DFT (r2SCAN) gives YZrCoNiAl (Pmm2) (2 + 2 superlattice) an avg. distance from Ni to its 10 NNs of 2.740 Å.